Relaxed structures from a DFT study of W on Ag's site at the 1/2⟨110⟩ edge dislocation in Ag (Fm-3m)

They can include metastable forms and reference structures, such as a clean host or a free molecule. Learned potentials proposed many of the starting structures, and made any amorphous part.

The defect in the dipole's cell (Ag743W), relaxed in PBEsol with the first 500 atoms held:
744
Lattice="44.7243 0 0 0.0742 28.0606 2.4825 0 0 9.93" pbc="T T T"
Ag 2.851 1.278 0.74
Ag 17.828 1.309 0.727
Ag 5.831 1.37 0.713
Ag 8.823 1.406 0.7
Ag 11.834 1.407 0.698
Ag 14.84 1.382 0.706
Ag 26.768 0.944 0.816
Ag 29.738 0.881 0.825
Ag 32.713 0.858 0.827
Ag 35.686 0.871 0.828
Ag 38.652 0.923 0.821
Ag 41.619 1.02 0.801
Ag 23.794 1.052 0.793
Ag 44.594 1.149 0.772
Ag 20.813 1.187 0.76
Ag 2.205 8.219 0.763
Ag 18.615 8.267 0.823
Ag 4.942 8.344 0.886
Ag 15.89 8.344 0.969
Ag 7.666 8.354 1.034
Ag 10.408 8.318 1.119
Ag 13.159 8.323 1.093
Ag 7.291 3.689 1.427
Ag 10.323 3.689 1.405
Ag 13.361 3.683 1.412
Ag 16.388 3.652 1.448
Ag 22.384 3.413 1.539
Ag 1.283 3.509 1.516
Ag 19.396 3.549 1.497
Ag 4.277 3.631 1.471
Ag 36.99 10.206 1.524
Ag 39.812 10.262 1.542
Ag 28.304 3.215 1.581
Ag 31.247 3.175 1.585
Ag 34.188 3.17 1.587
Ag 37.128 3.201 1.586
Ag 25.353 3.294 1.567
Ag 40.073 3.27 1.574
Ag 43.03 3.377 1.551
Ag 42.62 10.367 1.566
Ag 0.684 10.513 1.605
Ag 39.712 17.345 1.584
Ag 3.462 10.659 1.667
Ag 6.243 10.733 1.748
Ag 17.342 10.686 1.708
Ag 42.49 17.479 1.653
Ag 0.55 17.631 1.697
Ag 3.353 17.748 1.724
Ag 6.171 17.817 1.743
Ag 14.646 17.824 1.748
Ag 9.02 10.729 1.817
Ag 11.79 10.718 1.832
Ag 14.562 10.723 1.789
Ag 8.997 17.844 1.758
Ag 11.822 17.844 1.761
Ag 8.808 5.973 2.09
Ag 11.844 5.965 2.076
Ag 14.892 5.957 2.115
Ag 17.975 5.896 2.209
Ag 5.738 5.956 2.161
Ag 41.464 5.625 2.344
Ag 23.972 5.651 2.331
Ag 44.409 5.737 2.311
Ag 21.005 5.773 2.288
Ag 2.676 5.865 2.253
Ag 29.819 5.511 2.363
Ag 32.726 5.492 2.366
Ag 35.631 5.503 2.367
Ag 38.542 5.545 2.361
Ag 26.904 5.562 2.354
Ag 38.371 12.588 2.378
Ag 41.173 12.672 2.41
Ag 43.964 12.809 2.443
Ag 7.437 27.154 2.445
Ag 10.408 27.176 2.444
Ag 13.383 27.163 2.445
Ag 2.026 12.96 2.481
Ag 4.818 13.067 2.527
Ag 40.976 19.775 2.482
Ag 40.269 26.726 2.541
Ag 43.249 26.849 2.509
Ag 1.503 26.981 2.479
Ag 19.326 27.015 2.471
Ag 4.472 27.089 2.455
Ag 16.354 27.112 2.452
Ag 7.614 13.105 2.576
Ag 10.404 13.104 2.605
Ag 13.193 13.098 2.594
Ag 15.985 13.076 2.55
Ag 43.745 19.926 2.555
Ag 1.839 20.052 2.575
Ag 4.688 20.14 2.578
Ag 7.549 20.188 2.581
Ag 10.413 20.203 2.584
Ag 13.275 20.193 2.583
Ag 34.289 26.625 2.573
Ag 37.287 26.649 2.564
Ag 1.36 1.215 3.238
Ag 4.34 1.331 3.207
Ag 19.32 1.252 3.226
Ag 7.325 1.394 3.187
Ag 10.328 1.41 3.181
Ag 13.339 1.399 3.183
Ag 16.335 1.353 3.197
Ag 34.17 7.833 3.171
Ag 37.033 7.854 3.174
Ag 39.893 7.911 3.177
Ag 42.737 8.008 3.181
Ag 0.821 8.142 3.21
Ag 39.749 14.986 3.238
Ag 28.253 0.907 3.305
Ag 31.225 0.865 3.309
Ag 34.2 0.86 3.31
Ag 37.169 0.891 3.308
Ag 25.282 0.993 3.289
Ag 40.134 0.966 3.295
Ag 22.304 1.118 3.26
Ag 43.105 1.082 3.269
Ag 19.987 8.192 3.252
Ag 3.578 8.291 3.299
Ag 42.539 15.107 3.282
Ag 0.601 15.26 3.319
Ag 17.251 8.322 3.375
Ag 6.304 8.363 3.445
Ag 3.395 15.386 3.351
Ag 6.198 15.457 3.383
Ag 9.004 15.478 3.409
Ag 11.808 15.476 3.415
Ag 14.612 15.46 3.395
Ag 0.195 22.325 3.434
Ag 3.134 22.431 3.405
Ag 6.052 22.502 3.391
Ag 8.961 22.537 3.387
Ag 11.866 22.54 3.388
Ag 14.774 22.515 3.392
Ag 14.527 8.338 3.522
Ag 41.941 22.197 3.485
Ag 9.034 8.334 3.572
Ag 11.785 8.315 3.603
Ag 38.895 22.092 3.571
Ag 5.781 3.67 3.93
Ag 8.806 3.692 3.894
Ag 11.843 3.686 3.887
Ag 14.876 3.675 3.91
Ag 23.871 3.349 4.037
Ag 41.549 3.32 4.047
Ag 44.516 3.442 4.017
Ag 20.892 3.481 4.002
Ag 2.778 3.575 3.977
Ag 17.894 3.609 3.955
Ag 38.402 10.228 4.015
Ag 41.218 10.309 4.035
Ag 26.83 3.249 4.058
Ag 29.776 3.19 4.066
Ag 32.718 3.168 4.068
Ag 35.658 3.181 4.069
Ag 38.599 3.23 4.064
Ag 44.016 10.436 4.065
Ag 2.073 10.59 4.115
Ag 41.101 17.405 4.104
Ag 4.852 10.708 4.189
Ag 15.952 10.715 4.233
Ag 43.88 17.557 4.16
Ag 1.949 17.695 4.195
Ag 4.76 17.789 4.216
Ag 7.584 17.835 4.234
Ag 10.41 17.846 4.244
Ag 13.234 17.837 4.239
Ag 43.327 24.556 4.23
Ag 1.575 24.684 4.197
Ag 4.529 24.784 4.176
Ag 7.472 24.844 4.168
Ag 16.298 24.805 4.175
Ag 10.412 24.866 4.168
Ag 13.353 24.854 4.169
Ag 7.633 10.738 4.27
Ag 10.406 10.721 4.314
Ag 13.175 10.72 4.3
Ag 37.328 24.352 4.319
Ag 40.337 24.427 4.273
Ag 16.433 5.937 4.64
Ag 7.278 5.972 4.6
Ag 10.327 5.968 4.559
Ag 13.363 5.963 4.571
Ag 19.499 5.839 4.736
Ag 4.199 5.92 4.693
Ag 28.363 5.532 4.842
Ag 31.273 5.498 4.847
Ag 34.178 5.494 4.849
Ag 37.086 5.52 4.848
Ag 25.441 5.602 4.827
Ag 40.001 5.581 4.837
Ag 22.495 5.708 4.795
Ag 42.932 5.678 4.812
Ag 1.173 5.801 4.769
Ag 39.773 12.623 4.877
Ag 42.57 12.736 4.909
Ag 0.633 12.886 4.944
Ag 39.609 19.711 4.902
Ag 2.988 27.04 4.948
Ag 5.954 27.127 4.931
Ag 14.869 27.143 4.93
Ag 17.839 27.069 4.942
Ag 8.922 27.17 4.926
Ag 11.896 27.174 4.927
Ag 3.421 13.022 4.986
Ag 6.216 13.094 5.035
Ag 42.354 19.851 5.01
Ag 38.779 26.68 5.037
Ag 41.759 26.784 5.008
Ag 44.739 26.916 4.976
Ag 20.815 26.952 4.968
Ag 9.01 13.107 5.078
Ag 11.798 13.101 5.087
Ag 14.588 13.092 5.058
Ag 0.425 19.994 5.052
Ag 3.261 20.101 5.06
Ag 6.118 20.168 5.062
Ag 8.981 20.199 5.065
Ag 11.844 20.201 5.067
Ag 14.705 20.178 5.064
Ag 35.791 26.632 5.053
Ag 44.594 1.149 5.736
Ag 20.813 1.187 5.725
Ag 2.851 1.278 5.705
Ag 17.828 1.309 5.692
Ag 5.831 1.37 5.678
Ag 8.823 1.406 5.665
Ag 11.834 1.407 5.663
Ag 14.84 1.382 5.671
Ag 35.602 7.84 5.655
Ag 38.464 7.878 5.658
Ag 41.318 7.954 5.66
Ag 44.147 8.07 5.673
Ag 2.206 8.219 5.728
Ag 41.145 15.039 5.744
Ag 26.768 0.944 5.781
Ag 29.738 0.881 5.79
Ag 32.713 0.858 5.792
Ag 35.686 0.87 5.793
Ag 38.651 0.923 5.786
Ag 41.619 1.02 5.766
Ag 23.794 1.052 5.758
Ag 18.615 8.267 5.788
Ag 43.932 15.184 5.784
Ag 1.997 15.329 5.818
Ag 4.796 15.429 5.849
Ag 4.942 8.344 5.851
Ag 15.89 8.344 5.934
Ag 7.601 15.472 5.88
Ag 10.407 15.479 5.898
Ag 13.21 15.471 5.89
Ag 43.437 22.262 5.939
Ag 1.668 22.382 5.9
Ag 4.594 22.471 5.879
Ag 7.507 22.523 5.871
Ag 10.414 22.542 5.87
Ag 13.32 22.531 5.872
Ag 16.231 22.489 5.879
Ag 7.666 8.354 5.999
Ag 40.428 22.137 6.005
Ag 10.408 8.318 6.084
Ag 13.159 8.323 6.058
Ag 4.277 3.631 6.436
Ag 7.291 3.689 6.392
Ag 10.324 3.689 6.37
Ag 13.361 3.683 6.378
Ag 16.388 3.652 6.413
Ag 28.304 3.215 6.546
Ag 25.353 3.294 6.532
Ag 40.073 3.27 6.54
Ag 22.384 3.413 6.504
Ag 43.03 3.377 6.516
Ag 1.283 3.509 6.481
Ag 19.396 3.549 6.462
Ag 36.99 10.206 6.489
Ag 39.812 10.262 6.507
Ag 42.62 10.367 6.531
Ag 39.712 17.345 6.549
Ag 31.247 3.175 6.55
Ag 34.188 3.17 6.552
Ag 37.128 3.201 6.55
Ag 0.684 10.512 6.57
Ag 3.462 10.659 6.632
Ag 42.49 17.479 6.618
Ag 8.942 24.859 6.65
Ag 6.243 10.733 6.713
Ag 17.343 10.687 6.673
Ag 0.55 17.631 6.662
Ag 3.353 17.748 6.689
Ag 6.171 17.817 6.708
Ag 8.997 17.844 6.723
Ag 11.822 17.844 6.725
Ag 14.646 17.824 6.713
Ag 41.834 24.489 6.733
Ag 0.092 24.622 6.695
Ag 3.054 24.738 6.667
Ag 6.001 24.819 6.653
Ag 14.825 24.834 6.654
Ag 17.773 24.765 6.664
Ag 11.883 24.864 6.651
Ag 9.02 10.73 6.781
Ag 11.79 10.718 6.797
Ag 14.563 10.723 6.754
Ag 38.835 24.379 6.779
Ag 11.843 5.965 7.041
Ag 5.738 5.956 7.126
Ag 8.807 5.973 7.055
Ag 14.893 5.957 7.08
Ag 2.676 5.865 7.218
Ag 17.974 5.896 7.174
Ag 29.819 5.511 7.328
Ag 32.726 5.492 7.331
Ag 35.631 5.503 7.332
Ag 38.542 5.546 7.326
Ag 26.904 5.562 7.319
Ag 41.464 5.625 7.309
Ag 23.972 5.651 7.296
Ag 44.409 5.737 7.276
Ag 21.005 5.773 7.252
Ag 38.371 12.589 7.343
Ag 41.173 12.673 7.375
Ag 43.964 12.809 7.408
Ag 2.026 12.96 7.446
Ag 40.976 19.775 7.447
Ag 1.503 26.981 7.444
Ag 19.326 27.015 7.436
Ag 4.472 27.089 7.42
Ag 16.354 27.112 7.416
Ag 7.437 27.154 7.41
Ag 10.408 27.176 7.409
Ag 13.383 27.163 7.411
Ag 4.818 13.067 7.492
Ag 7.614 13.105 7.541
Ag 15.985 13.076 7.515
Ag 43.745 19.926 7.52
Ag 1.839 20.052 7.54
Ag 4.688 20.14 7.543
Ag 7.549 20.188 7.546
Ag 10.413 20.203 7.549
Ag 13.275 20.193 7.548
Ag 34.289 26.625 7.538
Ag 37.287 26.649 7.529
Ag 40.269 26.726 7.506
Ag 43.249 26.849 7.474
Ag 10.404 13.104 7.57
Ag 13.192 13.098 7.559
Ag 10.327 1.41 8.146
Ag 13.339 1.398 8.148
Ag 34.17 7.833 8.136
Ag 37.033 7.854 8.139
Ag 39.893 7.911 8.141
Ag 42.737 8.008 8.146
Ag 22.304 1.118 8.225
Ag 43.105 1.082 8.234
Ag 1.36 1.215 8.203
Ag 4.34 1.331 8.172
Ag 19.32 1.252 8.191
Ag 7.325 1.394 8.152
Ag 16.335 1.353 8.162
Ag 0.821 8.142 8.175
Ag 19.987 8.192 8.217
Ag 39.749 14.986 8.203
Ag 42.539 15.107 8.247
Ag 28.253 0.907 8.27
Ag 31.225 0.865 8.274
Ag 34.2 0.86 8.275
Ag 37.169 0.891 8.273
Ag 25.282 0.993 8.254
Ag 40.134 0.966 8.26
Ag 3.578 8.291 8.264
Ag 17.251 8.322 8.34
Ag 0.601 15.26 8.284
Ag 3.395 15.386 8.316
Ag 6.198 15.457 8.348
Ag 6.304 8.363 8.41
Ag 9.004 15.478 8.374
Ag 11.808 15.476 8.38
Ag 14.612 15.46 8.36
Ag 41.941 22.198 8.45
Ag 0.196 22.325 8.399
Ag 3.134 22.43 8.37
Ag 6.052 22.502 8.356
Ag 8.961 22.537 8.352
Ag 11.866 22.54 8.353
Ag 14.774 22.515 8.357
Ag 9.034 8.333 8.537
Ag 14.527 8.338 8.487
Ag 38.895 22.092 8.536
Ag 11.785 8.315 8.568
Ag 2.778 3.575 8.942
Ag 17.894 3.609 8.92
Ag 5.782 3.67 8.895
Ag 8.805 3.692 8.86
Ag 11.843 3.686 8.852
Ag 14.877 3.675 8.874
Ag 26.83 3.249 9.023
Ag 29.776 3.19 9.031
Ag 32.718 3.168 9.033
Ag 35.658 3.181 9.034
Ag 38.599 3.23 9.029
Ag 23.871 3.349 9.002
Ag 41.55 3.319 9.012
Ag 44.516 3.442 8.982
Ag 20.893 3.481 8.967
Ag 38.402 10.228 8.98
Ag 41.218 10.309 9
Ag 44.016 10.436 9.03
Ag 2.073 10.59 9.08
Ag 41.101 17.405 9.068
Ag 43.88 17.557 9.124
Ag 4.529 24.783 9.141
Ag 7.472 24.844 9.133
Ag 16.298 24.805 9.14
Ag 10.413 24.866 9.133
Ag 13.353 24.854 9.134
Ag 4.852 10.708 9.154
Ag 7.633 10.737 9.235
Ag 15.952 10.715 9.198
Ag 1.949 17.695 9.159
Ag 4.761 17.789 9.18
Ag 7.584 17.835 9.198
Ag 10.41 17.847 9.208
Ag 13.234 17.837 9.203
Ag 40.337 24.427 9.238
Ag 43.327 24.556 9.195
Ag 1.575 24.684 9.162
Ag 10.405 10.721 9.279
Ag 13.175 10.721 9.265
Ag 37.328 24.352 9.284
Ag 10.328 5.968 9.524
Ag 13.363 5.963 9.535
Ag 16.434 5.937 9.606
Ag 7.278 5.973 9.566
Ag 1.173 5.801 9.734
Ag 19.5 5.839 9.701
Ag 4.199 5.92 9.658
Ag 28.363 5.532 9.807
Ag 31.273 5.498 9.812
Ag 34.178 5.494 9.814
Ag 37.086 5.52 9.813
Ag 25.441 5.602 9.792
Ag 40.001 5.581 9.802
Ag 22.495 5.708 9.76
Ag 42.932 5.678 9.777
Ag 39.773 12.623 9.842
Ag 42.57 12.736 9.874
Ag 0.633 12.886 9.909
Ag 39.609 19.711 9.866
Ag 44.739 26.916 9.94
Ag 2.988 27.04 9.912
Ag 20.815 26.952 9.932
Ag 5.954 27.127 9.895
Ag 14.869 27.143 9.894
Ag 17.839 27.069 9.906
Ag 8.921 27.17 9.89
Ag 11.896 27.174 9.892
Ag 3.421 13.022 9.951
Ag 6.216 13.094 10
Ag 9.01 13.106 10.043
Ag 14.588 13.092 10.023
Ag 42.354 19.851 9.974
Ag 0.425 19.994 10.016
Ag 3.261 20.101 10.024
Ag 6.118 20.168 10.026
Ag 8.981 20.199 10.029
Ag 11.844 20.201 10.031
Ag 14.705 20.178 10.028
Ag 35.791 26.632 10.017
Ag 38.779 26.68 10.001
Ag 41.759 26.784 9.972
Ag 11.798 13.101 10.052
Ag 35.602 7.84 10.62
Ag 38.464 7.878 10.623
Ag 41.318 7.954 10.625
Ag 44.147 8.07 10.638
Ag 41.145 15.039 10.708
Ag 43.932 15.184 10.748
Ag 1.997 15.329 10.782
Ag 4.796 15.429 10.813
Ag 7.601 15.472 10.844
Ag 4.595 22.471 10.843
Ag 7.507 22.523 10.835
Ag 10.414 22.542 10.834
Ag 13.32 22.531 10.836
Ag 16.231 22.489 10.843
Ag 10.406 15.479 10.862
Ag 13.21 15.471 10.854
Ag 43.437 22.262 10.903
Ag 1.668 22.382 10.864
Ag 40.428 22.137 10.969
Ag 3.054 24.739 11.631
Ag 6.002 24.819 11.617
Ag 14.825 24.834 11.618
Ag 17.773 24.765 11.628
Ag 8.943 24.859 11.614
Ag 11.883 24.864 11.615
Ag 38.835 24.379 11.743
Ag 41.834 24.489 11.697
Ag 0.092 24.622 11.659
Ag 21.37 8.112 0.733
Ag 28.516 10.226 1.527
Ag 31.34 10.191 1.512
Ag 34.164 10.189 1.512
Ag 25.703 10.295 1.551
Ag 22.903 10.405 1.584
Ag 20.122 10.563 1.635
Ag 25.848 17.375 1.566
Ag 23.062 17.516 1.645
Ag 20.275 17.664 1.699
Ag 17.467 17.768 1.725
Ag 30.03 19.699 2.217
Ag 32.777 19.719 2.154
Ag 35.523 19.694 2.203
Ag 32.759 12.558 2.338
Ag 35.565 12.558 2.349
Ag 38.248 19.675 2.344
Ag 27.154 12.619 2.381
Ag 29.957 12.568 2.352
Ag 24.356 12.707 2.42
Ag 27.304 19.705 2.368
Ag 21.569 12.856 2.457
Ag 18.779 12.996 2.5
Ag 24.577 19.804 2.492
Ag 25.292 26.754 2.534
Ag 22.304 26.886 2.503
Ag 21.804 19.959 2.552
Ag 18.984 20.079 2.572
Ag 16.135 20.154 2.578
Ag 31.276 26.63 2.574
Ag 28.274 26.667 2.561
Ag 31.307 7.836 3.171
Ag 25.596 7.934 3.177
Ag 28.447 7.868 3.171
Ag 22.768 8.042 3.196
Ag 31.374 14.934 3.156
Ag 34.162 14.929 3.153
Ag 36.954 14.932 3.189
Ag 25.789 15.018 3.233
Ag 28.582 14.954 3.182
Ag 23 15.148 3.288
Ag 20.21 15.297 3.325
Ag 17.415 15.407 3.361
Ag 20.631 22.357 3.432
Ag 17.692 22.454 3.403
Ag 23.608 22.23 3.478
Ag 26.649 22.115 3.573
Ag 29.723 22.066 3.66
Ag 32.776 22.069 3.68
Ag 35.816 22.061 3.654
Ag 32.768 17.315 3.923
Ag 35.542 17.301 3.95
Ag 27.108 10.248 4.021
Ag 29.927 10.204 4.001
Ag 32.75 10.191 3.992
Ag 35.578 10.193 3.999
Ag 24.301 10.342 4.049
Ag 27.224 17.332 4.031
Ag 30.002 17.309 3.958
Ag 38.32 17.309 4.025
Ag 21.512 10.486 4.089
Ag 24.447 17.439 4.102
Ag 18.733 10.633 4.151
Ag 21.671 17.594 4.16
Ag 18.872 17.723 4.194
Ag 16.058 17.801 4.221
Ag 22.227 24.588 4.224
Ag 19.252 24.715 4.192
Ag 31.254 24.344 4.347
Ag 34.297 24.344 4.348
Ag 28.226 24.371 4.318
Ag 25.216 24.461 4.268
Ag 34.152 19.713 4.646
Ag 31.4 19.712 4.65
Ag 28.555 12.586 4.846
Ag 31.358 12.561 4.827
Ag 34.162 12.555 4.822
Ag 36.968 12.568 4.846
Ag 28.666 19.68 4.77
Ag 36.887 19.674 4.751
Ag 25.754 12.652 4.882
Ag 22.961 12.777 4.924
Ag 25.947 19.738 4.921
Ag 20.174 12.93 4.959
Ag 17.383 13.045 5.008
Ag 23.197 19.885 5.008
Ag 20.4 20.025 5.049
Ag 26.782 26.702 5.036
Ag 23.797 26.819 5.001
Ag 17.561 20.122 5.058
Ag 29.773 26.642 5.053
Ag 32.781 26.623 5.056
Ag 29.977 14.939 5.649
Ag 32.768 14.931 5.631
Ag 29.875 7.849 5.654
Ag 32.74 7.831 5.651
Ag 27.019 7.895 5.659
Ag 24.179 7.984 5.667
Ag 21.37 8.113 5.697
Ag 35.557 14.927 5.65
Ag 27.185 14.965 5.686
Ag 38.352 14.95 5.696
Ag 24.394 15.074 5.745
Ag 21.605 15.224 5.788
Ag 18.814 15.359 5.827
Ag 16.013 15.44 5.861
Ag 22.115 22.294 5.935
Ag 19.157 22.41 5.897
Ag 25.118 22.173 6.002
Ag 28.18 22.074 6.102
Ag 37.352 22.067 6.101
Ag 31.253 22.067 6.156
Ag 34.293 22.065 6.159
Ag 31.385 17.313 6.421
Ag 34.154 17.309 6.408
Ag 28.516 10.226 6.492
Ag 31.34 10.189 6.478
Ag 34.164 10.19 6.476
Ag 25.703 10.294 6.516
Ag 22.902 10.404 6.55
Ag 28.603 17.306 6.493
Ag 36.929 17.297 6.466
Ag 20.122 10.564 6.6
Ag 25.838 17.368 6.566
Ag 23.058 17.517 6.622
Ag 20.273 17.665 6.659
Ag 17.468 17.768 6.692
Ag 23.717 24.525 6.729
Ag 20.737 24.655 6.687
Ag 29.736 24.346 6.818
Ag 32.776 24.345 6.833
Ag 35.816 24.342 6.819
Ag 26.72 24.397 6.779
Ag 32.777 19.717 7.115
Ag 30.036 19.708 7.174
Ag 35.524 19.691 7.171
Ag 27.155 12.619 7.349
Ag 29.955 12.573 7.317
Ag 32.759 12.557 7.303
Ag 35.564 12.559 7.315
Ag 27.306 19.665 7.344
Ag 38.249 19.676 7.309
Ag 24.358 12.711 7.386
Ag 21.569 12.854 7.423
Ag 24.57 19.818 7.449
Ag 18.781 12.998 7.465
Ag 21.803 19.96 7.52
Ag 18.982 20.079 7.537
Ag 16.134 20.155 7.544
Ag 31.274 26.627 7.539
Ag 28.275 26.663 7.528
Ag 25.292 26.752 7.502
Ag 22.304 26.886 7.468
Ag 31.307 7.837 8.136
Ag 25.596 7.936 8.143
Ag 28.446 7.87 8.137
Ag 31.369 14.935 8.119
Ag 34.159 14.929 8.119
Ag 22.769 8.043 8.161
Ag 36.952 14.932 8.154
Ag 25.795 15.039 8.206
Ag 28.574 14.974 8.158
Ag 23.002 15.146 8.25
Ag 20.215 15.299 8.291
Ag 17.416 15.407 8.326
Ag 23.603 22.236 8.448
Ag 20.628 22.359 8.393
Ag 17.691 22.455 8.369
Ag 26.65 22.102 8.534
Ag 29.731 22.069 8.626
Ag 32.767 22.066 8.644
Ag 35.815 22.06 8.62
Ag 29.992 17.31 8.922
Ag 32.779 17.314 8.888
Ag 35.547 17.3 8.915
Ag 29.926 10.208 8.965
Ag 32.752 10.187 8.957
Ag 35.578 10.193 8.964
Ag 24.302 10.348 9.013
Ag 27.108 10.255 8.986
W 27.226 17.336 8.993
Ag 38.325 17.309 8.99
Ag 21.511 10.482 9.055
Ag 18.732 10.634 9.116
Ag 24.457 17.435 9.066
Ag 21.661 17.595 9.124
Ag 18.867 17.723 9.161
Ag 16.054 17.802 9.185
Ag 25.221 24.449 9.235
Ag 22.222 24.593 9.19
Ag 19.251 24.716 9.157
Ag 34.295 24.341 9.311
Ag 28.225 24.363 9.283
Ag 31.259 24.35 9.314
Ag 31.398 19.713 9.617
Ag 34.148 19.709 9.61
Ag 28.664 19.662 9.733
Ag 36.885 19.674 9.716
Ag 28.555 12.593 9.814
Ag 31.36 12.559 9.788
Ag 34.164 12.554 9.79
Ag 36.969 12.567 9.809
Ag 25.756 12.663 9.849
Ag 22.96 12.774 9.885
Ag 20.173 12.93 9.927
Ag 25.95 19.712 9.873
Ag 17.383 13.045 9.971
Ag 23.204 19.887 9.977
Ag 20.403 20.024 10.012
Ag 17.564 20.123 10.023
Ag 29.771 26.64 10.017
Ag 32.784 26.626 10.021
Ag 26.782 26.699 10
Ag 23.8 26.814 9.965
Ag 32.74 7.83 10.617
Ag 27.019 7.898 10.622
Ag 29.876 7.851 10.618
Ag 24.179 7.986 10.631
Ag 29.987 14.931 10.621
Ag 32.77 14.932 10.596
Ag 35.559 14.927 10.615
Ag 27.188 15.002 10.643
Ag 38.353 14.95 10.66
Ag 24.386 15.067 10.716
Ag 21.606 15.225 10.754
Ag 16.013 15.439 10.826
Ag 18.813 15.36 10.79
Ag 22.112 22.295 10.899
Ag 19.159 22.409 10.862
Ag 25.118 22.159 10.965
Ag 28.2 22.081 11.065
Ag 31.248 22.066 11.124
Ag 34.29 22.064 11.119
Ag 37.352 22.067 11.067
Ag 28.611 17.32 11.42
Ag 31.388 17.315 11.374
Ag 34.156 17.31 11.379
Ag 36.929 17.297 11.43
Ag 26.719 24.394 11.744
Ag 23.718 24.525 11.692
Ag 20.737 24.654 11.654
Ag 32.775 24.343 11.798
Ag 35.815 24.342 11.783
Ag 29.739 24.354 11.787
